DFT results

AsS2Sb2 [C2/m, #12] | Boltzmann equation in r²SCAN+rVV10 | ⟨Γ/ω⟩ (phonon BTE, r2SCAN, 300 K) 10.79 %
ZnMnCr4S8 [F-43m], temperature: 300 | Boltzmann equation in r²SCAN | ⟨Γ/ω⟩ (phonon BTE, r2SCAN, 300 K) 0.61 % | wave-like tunneling fraction of the lattice thermal conductivity at 300 K from the Boltzmann transport equation with r2SCAN 1.54 %
Dy3Te2Tl [C2/m, #12], temperature: 300 | Boltzmann equation in r²SCAN | ⟨Γ/ω⟩ (phonon BTE, r2SCAN, 300 K) 0.63 % | wave-like tunneling fraction of the lattice thermal conductivity at 300 K from the Boltzmann transport equation with r2SCAN 3.12 %
O4Rb2W [C2/m, #12] | Boltzmann equation in r²SCAN | ⟨Γ/ω⟩ (phonon BTE, r2SCAN, 300 K) 16.57 %
Sc3AuO [Imma], temperature: 300 | Boltzmann equation in r²SCAN | ⟨Γ/ω⟩ (phonon BTE, r2SCAN, 300 K) 1.46 % | wave-like tunneling fraction of the lattice thermal conductivity at 300 K from the Boltzmann transport equation with r2SCAN 4.23 %
ordered Mg0.5Hg0.5Se0.5S0.5 [P3m1, #156] | Boltzmann equation in r²SCAN+rVV10 | ⟨Γ/ω⟩ (phonon BTE, r2SCAN, 300 K) 8.05 %
Rb2Te2 [P-62m, #189] | Boltzmann equation in r²SCAN+rVV10 | ⟨Γ/ω⟩ (phonon BTE, r2SCAN, 300 K) 10.28 %
Li3O6SbZn2 [C2/m, #12] | Boltzmann equation in r²SCAN | ⟨Γ/ω⟩ (phonon BTE, r2SCAN, 300 K) 11.56 %
Ag2O4SiZn [Pc, #7] | Boltzmann equation in r²SCAN+rVV10 | ⟨Γ/ω⟩ (phonon BTE, r2SCAN, 300 K) 8.05 %
Na2CrO4 [Cmcm] | Boltzmann equation in r²SCAN | ⟨Γ/ω⟩ (phonon BTE, r2SCAN, 300 K) 16.70 %
Nb2O7Sr3 [Cmcm, #63], temperature: 300, grain: 20 | Boltzmann equation in r²SCAN | ⟨Γ/ω⟩ (phonon BTE, r2SCAN, 300 K) 5.33 % | wave-like tunneling fraction of the lattice thermal conductivity at 300 K from the Boltzmann transport equation with r2SCAN 25.20 %
anti-Ruddlesden-Popper Ca4Sb2O [I4/mmm] | Boltzmann equation in r²SCAN | ⟨Γ/ω⟩ (phonon BTE, r2SCAN, 300 K) 30.87 %
ordered Mg0.75Hg0.25O [Pm-3m, #221], temperature: 300 | Boltzmann equation in r²SCAN+rVV10 | ⟨Γ/ω⟩ (phonon BTE, r2SCAN, 300 K) 17.30 %
HN2P [P212121, #19] | Boltzmann equation in r²SCAN | ⟨Γ/ω⟩ (phonon BTE, r2SCAN, 300 K) 37.97 %
HfI6Mn [P-31c, #163], temperature: 300 | Boltzmann equation in r²SCAN+rVV10 | ⟨Γ/ω⟩ (phonon BTE, r2SCAN, 300 K) 4.34 % | wave-like tunneling fraction of the lattice thermal conductivity at 300 K from the Boltzmann transport equation with r2SCAN 12.96 %
Cu2GeHgSe2Te2 [C2, #5] | Boltzmann equation in r²SCAN | ⟨Γ/ω⟩ (phonon BTE, r2SCAN, 300 K) 3.10 % | wave-like tunneling fraction of the lattice thermal conductivity at 300 K from the Boltzmann transport equation with r2SCAN 4.31 %
ClLi3O [Pm-3m, #221] | Boltzmann equation in r²SCAN | ⟨Γ/ω⟩ (phonon BTE, r2SCAN, 300 K) 10.37 %
Ag2F6In [P321, #150], temperature: 300 | Boltzmann equation in r²SCAN | ⟨Γ/ω⟩ (phonon BTE, r2SCAN, 300 K) 10.90 %
Hg2CdTe3 [Cc] | Boltzmann equation in r²SCAN+rVV10 | ⟨Γ/ω⟩ (phonon BTE, r2SCAN, 300 K) 6.49 %
K2Pt(CN)4 [Pccn] | Boltzmann equation in r²SCAN (remark: relaxed again to a c axis 6% shorter than its try's) | ⟨Γ/ω⟩ (phonon BTE, r2SCAN, 300 K) 25.87 %
La2Zn2O5 [Pnma] | Boltzmann equation in r²SCAN | ⟨Γ/ω⟩ (phonon BTE, r2SCAN, 300 K) 9.93 %
AgGaGe2Se6 [Cc, #9] | Boltzmann equation in r²SCAN | ⟨Γ/ω⟩ (phonon BTE, r2SCAN, 300 K) 19.44 %
F16Mn7 [C2/m, #12], temperature: 300 | Boltzmann equation in r²SCAN | ⟨Γ/ω⟩ (phonon BTE, r2SCAN, 300 K) 3.98 % | wave-like tunneling fraction of the lattice thermal conductivity at 300 K from the Boltzmann transport equation with r2SCAN 23.61 %
As3Cu2Gd2O [P21/m, #11], temperature: 300 | Boltzmann equation in r²SCAN | ⟨Γ/ω⟩ (phonon BTE, r2SCAN, 300 K) 2.38 % | wave-like tunneling fraction of the lattice thermal conductivity at 300 K from the Boltzmann transport equation with r2SCAN 4.21 %
BaCl3Cu [P21/c, #14] | Boltzmann equation in r²SCAN+rVV10 | ⟨Γ/ω⟩ (phonon BTE, r2SCAN, 300 K) 9.70 %
ordered Mg0.2Hg0.8Te [I-4m2, #119] | Boltzmann equation in r²SCAN+rVV10 | ⟨Γ/ω⟩ (phonon BTE, r2SCAN, 300 K) 9.90 %
Bi3GaS6 [Cmc21, #36] | Boltzmann equation in r²SCAN | ⟨Γ/ω⟩ (phonon BTE, r2SCAN, 300 K) 11.42 %
Ba3CdO4 [R-3c, #167] | Boltzmann equation in r²SCAN | ⟨Γ/ω⟩ (phonon BTE, r2SCAN, 300 K) 15.59 %
Mo2O6W [P21/c, #14], temperature: 300 | Boltzmann equation in r²SCAN | ⟨Γ/ω⟩ (phonon BTE, r2SCAN, 300 K) 0.60 % | wave-like tunneling fraction of the lattice thermal conductivity at 300 K from the Boltzmann transport equation with r2SCAN 1.89 %
Sn5Te6 [C2/m, #12], temperature: 300 | Boltzmann equation in r²SCAN | ⟨Γ/ω⟩ (phonon BTE, r2SCAN, 300 K) 3.92 %
Sn8Te7Se [R3m], temperature: 300 | Boltzmann equation in r²SCAN | ⟨Γ/ω⟩ (phonon BTE, r2SCAN, 300 K) 3.68 %
Bi4MgO9 [P2/c, #13] | Boltzmann equation in r²SCAN | ⟨Γ/ω⟩ (phonon BTE, r2SCAN, 300 K) 10.28 %